rhombohedral GaInZnO$_4$ in R3m, P$_{\mathrm{O}}$, ordered model, (3 Ga + 1 Zn)-coordinated O site, charge +1, P relaxed off the site, no free-carrier scattering, 1e20 defects/cm³, 300 K, relaxation-time approximation | HSE06 (partly with r²SCAN force constants) + T-matrix and Boltzmann transport (remark: the same calculation in r2SCAN missed its lab check on dopants that give free carriers; the defect's scattering is probably a little low; the real, disordered material conducts heat much less well) | phonon mean free path (below which 50% of the heat is carried): 230 nm